DFT results

## Ni8Si [I4/mmm]
DFT (r2SCAN) results
degree of current spin polarization (negative when minority-spin dominated): 36 %
lowest plasma frequency ω_p along any direction: 5.36 eV
plasma frequency maximized over polarization directions: 5.58 eV
resistivity × mean free path (ρλ): 7.4 10⁻¹⁶ Ω m²
minimum ρλ over the transport axes: 6.8 10⁻¹⁶ Ω m²
(ρλ)_max (worst axis): 7.7 10⁻¹⁶ Ω m²

## WIr2 [Cmcm]
DFT (r2SCAN) results
degree of current spin polarization (negative when minority-spin dominated): 0.00 %
lowest plasma frequency ω_p along any direction: 2.69 eV
plasma frequency maximized over polarization directions: 6.09 eV
resistivity × mean free path (ρλ): 12.8 10⁻¹⁶ Ω m²
minimum ρλ over the transport axes: 7.2 10⁻¹⁶ Ω m²
(ρλ)_max (worst axis): 30.9 10⁻¹⁶ Ω m²

## Ta4MnAl7 [R-3m]
DFT (r2SCAN) results
degree of current spin polarization (negative when minority-spin dominated): 0.00 %
lowest plasma frequency ω_p along any direction: 2.03 eV
plasma frequency maximized over polarization directions: 2.83 eV
resistivity × mean free path (ρλ): 28.2 10⁻¹⁶ Ω m²
minimum ρλ over the transport axes: 24.3 10⁻¹⁶ Ω m²
(ρλ)_max (worst axis): 41.3 10⁻¹⁶ Ω m²

## LuFeCo [Imma]
DFT (r2SCAN) results
degree of current spin polarization (negative when minority-spin dominated): 28 %
lowest plasma frequency ω_p along any direction: 3.55 eV
plasma frequency maximized over polarization directions: 4.07 eV
resistivity × mean free path (ρλ): 16.1 10⁻¹⁶ Ω m²
minimum ρλ over the transport axes: 12.8 10⁻¹⁶ Ω m²
(ρλ)_max (worst axis): 18.7 10⁻¹⁶ Ω m²

## FeCo2Al4 [I4/mmm]
DFT (r2SCAN) results
degree of current spin polarization (negative when minority-spin dominated): -47 %
lowest plasma frequency ω_p along any direction: 2.81 eV
plasma frequency maximized over polarization directions: 3.19 eV
resistivity × mean free path (ρλ): 25.6 10⁻¹⁶ Ω m²
minimum ρλ over the transport axes: 23.2 10⁻¹⁶ Ω m²
(ρλ)_max (worst axis): 32.5 10⁻¹⁶ Ω m²

## HfCoRu2Al2 [P-3m1]
DFT (r2SCAN) results
degree of current spin polarization (negative when minority-spin dominated): 0.00 %
lowest plasma frequency ω_p along any direction: 3.59 eV
plasma frequency maximized over polarization directions: 4.11 eV
resistivity × mean free path (ρλ): 16.5 10⁻¹⁶ Ω m²
minimum ρλ over the transport axes: 15.0 10⁻¹⁶ Ω m²
(ρλ)_max (worst axis): 20.8 10⁻¹⁶ Ω m²

## cobalt aluminide (CoAl) [P2_13]
DFT (r2SCAN) results
degree of current spin polarization (negative when minority-spin dominated): 0.00 %
lowest plasma frequency ω_p along any direction: 1.91 eV
plasma frequency maximized over polarization directions: 1.91 eV
resistivity × mean free path (ρλ): 25.4 10⁻¹⁶ Ω m²
minimum ρλ over the transport axes: 25.4 10⁻¹⁶ Ω m²
(ρλ)_max (worst axis): 25.4 10⁻¹⁶ Ω m²

## dinickel silicide (Ni2Si) [Pnma]
DFT (r2SCAN) results
degree of current spin polarization (negative when minority-spin dominated): 0.00 %
lowest plasma frequency ω_p along any direction: 4.22 eV
plasma frequency maximized over polarization directions: 4.54 eV
resistivity × mean free path (ρλ): 11.6 10⁻¹⁶ Ω m²
minimum ρλ over the transport axes: 10.7 10⁻¹⁶ Ω m²
(ρλ)_max (worst axis): 12.7 10⁻¹⁶ Ω m²

## CoGa2Al [Cmcm]
DFT (r2SCAN) results
degree of current spin polarization (negative when minority-spin dominated): 0.00 %
lowest plasma frequency ω_p along any direction: 3.49 eV
plasma frequency maximized over polarization directions: 3.70 eV
resistivity × mean free path (ρλ): 21.1 10⁻¹⁶ Ω m²
minimum ρλ over the transport axes: 20.5 10⁻¹⁶ Ω m²
(ρλ)_max (worst axis): 21.9 10⁻¹⁶ Ω m²

## Fe3Co4Al [Im-3m]
DFT (r2SCAN) results
degree of current spin polarization (negative when minority-spin dominated): 93 %
lowest plasma frequency ω_p along any direction: 5.30 eV
plasma frequency maximized over polarization directions: 5.30 eV
resistivity × mean free path (ρλ): 15.4 10⁻¹⁶ Ω m²
minimum ρλ over the transport axes: 15.4 10⁻¹⁶ Ω m²
(ρλ)_max (worst axis): 15.4 10⁻¹⁶ Ω m²

## ZrCoNi4 [F-43m]
DFT (r2SCAN) results
degree of current spin polarization (negative when minority-spin dominated): -25 %
lowest plasma frequency ω_p along any direction: 3.43 eV
plasma frequency maximized over polarization directions: 3.43 eV
resistivity × mean free path (ρλ): 13.6 10⁻¹⁶ Ω m²
minimum ρλ over the transport axes: 13.6 10⁻¹⁶ Ω m²
(ρλ)_max (worst axis): 13.6 10⁻¹⁶ Ω m²

## WRu2Ir [Pmm2]
DFT (r2SCAN) results
degree of current spin polarization (negative when minority-spin dominated): 0.00 %
lowest plasma frequency ω_p along any direction: 5.57 eV
plasma frequency maximized over polarization directions: 7.31 eV
resistivity × mean free path (ρλ): 7.8 10⁻¹⁶ Ω m²
minimum ρλ over the transport axes: 5.6 10⁻¹⁶ Ω m²
(ρλ)_max (worst axis): 10.3 10⁻¹⁶ Ω m²

## δ-NiIn
DFT (r2SCAN) results
degree of current spin polarization (negative when minority-spin dominated): 0.00 %
lowest plasma frequency ω_p along any direction: 7.02 eV
plasma frequency maximized over polarization directions: 7.02 eV
resistivity × mean free path (ρλ): 8.2 10⁻¹⁶ Ω m²
minimum ρλ over the transport axes: 8.2 10⁻¹⁶ Ω m²
(ρλ)_max (worst axis): 8.2 10⁻¹⁶ Ω m²

## ReRh [Pbcm]
DFT (r2SCAN) results
degree of current spin polarization (negative when minority-spin dominated): 0.00 %
lowest plasma frequency ω_p along any direction: 4.48 eV
plasma frequency maximized over polarization directions: 5.18 eV
resistivity × mean free path (ρλ): 10.4 10⁻¹⁶ Ω m²
minimum ρλ over the transport axes: 9.0 10⁻¹⁶ Ω m²
(ρλ)_max (worst axis): 11.4 10⁻¹⁶ Ω m²

## HfFeAl [Cmcm]
DFT (r2SCAN) results
degree of current spin polarization (negative when minority-spin dominated): 0.00 %
lowest plasma frequency ω_p along any direction: 1.76 eV
plasma frequency maximized over polarization directions: 2.30 eV
resistivity × mean free path (ρλ): 31.7 10⁻¹⁶ Ω m²
minimum ρλ over the transport axes: 26.0 10⁻¹⁶ Ω m²
(ρλ)_max (worst axis): 38.6 10⁻¹⁶ Ω m²

## cubic Laves phase LaAl2 [Fd-3m]
DFT (r2SCAN) results
degree of current spin polarization (negative when minority-spin dominated): 0.00 %
lowest plasma frequency ω_p along any direction: 3.83 eV
plasma frequency maximized over polarization directions: 3.83 eV
resistivity × mean free path (ρλ): 16.2 10⁻¹⁶ Ω m²
minimum ρλ over the transport axes: 16.2 10⁻¹⁶ Ω m²
(ρλ)_max (worst axis): 16.2 10⁻¹⁶ Ω m²

## B2 CoGa
DFT (r2SCAN) results
degree of current spin polarization (negative when minority-spin dominated): 0.00 %
lowest plasma frequency ω_p along any direction: 4.61 eV
plasma frequency maximized over polarization directions: 4.61 eV
resistivity × mean free path (ρλ): 13.4 10⁻¹⁶ Ω m²
minimum ρλ over the transport axes: 13.4 10⁻¹⁶ Ω m²
(ρλ)_max (worst axis): 13.4 10⁻¹⁶ Ω m²

## TiCoCu2 [Pmmn]
DFT (r2SCAN) results
degree of current spin polarization (negative when minority-spin dominated): 0.00 %
lowest plasma frequency ω_p along any direction: 2.60 eV
plasma frequency maximized over polarization directions: 2.69 eV
resistivity × mean free path (ρλ): 22.7 10⁻¹⁶ Ω m²
minimum ρλ over the transport axes: 21.3 10⁻¹⁶ Ω m²
(ρλ)_max (worst axis): 24.2 10⁻¹⁶ Ω m²

## B2 HfCo [Pm-3m]
DFT (r2SCAN) results
degree of current spin polarization (negative when minority-spin dominated): 65 %
lowest plasma frequency ω_p along any direction: 4.70 eV
plasma frequency maximized over polarization directions: 4.70 eV
resistivity × mean free path (ρλ): 13.6 10⁻¹⁶ Ω m²
minimum ρλ over the transport axes: 13.6 10⁻¹⁶ Ω m²
(ρλ)_max (worst axis): 13.6 10⁻¹⁶ Ω m²

## Mn3Al4 [Immm]
DFT (r2SCAN) results
degree of current spin polarization (negative when minority-spin dominated): 0.00 %
lowest plasma frequency ω_p along any direction: 2.19 eV
plasma frequency maximized over polarization directions: 3.89 eV
resistivity × mean free path (ρλ): 18.1 10⁻¹⁶ Ω m²
minimum ρλ over the transport axes: 12.3 10⁻¹⁶ Ω m²
(ρλ)_max (worst axis): 33.4 10⁻¹⁶ Ω m²

## Heusler Cu2HfAl [Fm-3m]
DFT (r2SCAN) results
degree of current spin polarization (negative when minority-spin dominated): 0.00 %
lowest plasma frequency ω_p along any direction: 5.90 eV
plasma frequency maximized over polarization directions: 5.90 eV
resistivity × mean free path (ρλ): 11.8 10⁻¹⁶ Ω m²
minimum ρλ over the transport axes: 11.8 10⁻¹⁶ Ω m²
(ρλ)_max (worst axis): 11.8 10⁻¹⁶ Ω m²

## HfCo2Si2 [I4/mmm]
DFT (r2SCAN) results
degree of current spin polarization (negative when minority-spin dominated): 0.00 %
lowest plasma frequency ω_p along any direction: 3.78 eV
plasma frequency maximized over polarization directions: 5.68 eV
resistivity × mean free path (ρλ): 12.8 10⁻¹⁶ Ω m²
minimum ρλ over the transport axes: 8.5 10⁻¹⁶ Ω m²
(ρλ)_max (worst axis): 17.2 10⁻¹⁶ Ω m²

## VRu3Ir2 [P-62m]
DFT (r2SCAN) results
degree of current spin polarization (negative when minority-spin dominated): 0.00 %
lowest plasma frequency ω_p along any direction: 4.76 eV
plasma frequency maximized over polarization directions: 4.98 eV
resistivity × mean free path (ρλ): 10.8 10⁻¹⁶ Ω m²
minimum ρλ over the transport axes: 10.3 10⁻¹⁶ Ω m²
(ρλ)_max (worst axis): 11.7 10⁻¹⁶ Ω m²

## Hf3Ni4Si4 [Immm]
DFT (r2SCAN) results
degree of current spin polarization (negative when minority-spin dominated): 0.00 %
lowest plasma frequency ω_p along any direction: 1.17 eV
plasma frequency maximized over polarization directions: 2.42 eV
resistivity × mean free path (ρλ): 51.7 10⁻¹⁶ Ω m²
minimum ρλ over the transport axes: 36.8 10⁻¹⁶ Ω m²
(ρλ)_max (worst axis): 87.8 10⁻¹⁶ Ω m²

## Ir2TiAl [I4/mmm]
DFT (r2SCAN) results
degree of current spin polarization (negative when minority-spin dominated): 65 %
lowest plasma frequency ω_p along any direction: 1.69 eV
plasma frequency maximized over polarization directions: 4.46 eV
resistivity × mean free path (ρλ): 13.9 10⁻¹⁶ Ω m²
minimum ρλ over the transport axes: 10.1 10⁻¹⁶ Ω m²
(ρλ)_max (worst axis): 56.9 10⁻¹⁶ Ω m²

## η2-CuAl [C2/m]
DFT (r2SCAN) results
degree of current spin polarization (negative when minority-spin dominated): 0.00 %
lowest plasma frequency ω_p along any direction: 5.78 eV
plasma frequency maximized over polarization directions: 7.15 eV
resistivity × mean free path (ρλ): 12.4 10⁻¹⁶ Ω m²
minimum ρλ over the transport axes: 11.0 10⁻¹⁶ Ω m²
(ρλ)_max (worst axis): 16.2 10⁻¹⁶ Ω m²

## MnNi2 [I4_1/amd]
DFT (r2SCAN) results
degree of current spin polarization (negative when minority-spin dominated): 51 %
lowest plasma frequency ω_p along any direction: 4.82 eV
plasma frequency maximized over polarization directions: 5.30 eV
resistivity × mean free path (ρλ): 10.3 10⁻¹⁶ Ω m²
minimum ρλ over the transport axes: 9.0 10⁻¹⁶ Ω m²
(ρλ)_max (worst axis): 14.5 10⁻¹⁶ Ω m²

## TiRu4AlSi2 [P4/mmm]
DFT (r2SCAN) results
degree of current spin polarization (negative when minority-spin dominated): 0.00 %
lowest plasma frequency ω_p along any direction: 3.30 eV
plasma frequency maximized over polarization directions: 4.45 eV
resistivity × mean free path (ρλ): 18.5 10⁻¹⁶ Ω m²
minimum ρλ over the transport axes: 17.1 10⁻¹⁶ Ω m²
(ρλ)_max (worst axis): 22.1 10⁻¹⁶ Ω m²

## Ru5ZnAl7 [P4/nmm]
DFT (r2SCAN) results
degree of current spin polarization (negative when minority-spin dominated): 0.00 %
lowest plasma frequency ω_p along any direction: 1.28 eV
plasma frequency maximized over polarization directions: 4.97 eV
resistivity × mean free path (ρλ): 17.6 10⁻¹⁶ Ω m²
minimum ρλ over the transport axes: 12.2 10⁻¹⁶ Ω m²
(ρλ)_max (worst axis): 152.4 10⁻¹⁶ Ω m²

## HfCoSi [Pnma]
DFT (r2SCAN) results
degree of current spin polarization (negative when minority-spin dominated): -11 %
lowest plasma frequency ω_p along any direction: 1.79 eV
plasma frequency maximized over polarization directions: 1.88 eV
resistivity × mean free path (ρλ): 33.5 10⁻¹⁶ Ω m²
minimum ρλ over the transport axes: 31.0 10⁻¹⁶ Ω m²
(ρλ)_max (worst axis): 35.7 10⁻¹⁶ Ω m²

## Nb2IrAl3 [P6_3/mmc]
DFT (r2SCAN) results
degree of current spin polarization (negative when minority-spin dominated): 0.00 %
lowest plasma frequency ω_p along any direction: 2.59 eV
plasma frequency maximized over polarization directions: 3.56 eV
resistivity × mean free path (ρλ): 19.6 10⁻¹⁶ Ω m²
minimum ρλ over the transport axes: 14.6 10⁻¹⁶ Ω m²
(ρλ)_max (worst axis): 23.6 10⁻¹⁶ Ω m²

## ScTi3Ni12 [P-6m2]
DFT (r2SCAN) results
degree of current spin polarization (negative when minority-spin dominated): 0.00 %
lowest plasma frequency ω_p along any direction: 1.90 eV
plasma frequency maximized over polarization directions: 2.34 eV
resistivity × mean free path (ρλ): 25.5 10⁻¹⁶ Ω m²
minimum ρλ over the transport axes: 23.7 10⁻¹⁶ Ω m²
(ρλ)_max (worst axis): 29.9 10⁻¹⁶ Ω m²